At the r2SCAN level, HgGaAlS3Se in P1 shows a calculated E_gap of 2.0 eV. At the HSE06 level, SnSTe in I2₁2₁2₁, No. 24 (uniaxial [100] strain of -1%) shows a calculated E_gap of 1.9 eV. According to rev-vdW-DF2, 2H-NbS₂ (biaxially strained by +2.4% in the (0001) plane) has a volume of 20 Å^3/atom. According to PBEsol, BaAl₂AgSi in I4mm, No. 107 has a volume of 21 Å^3/atom.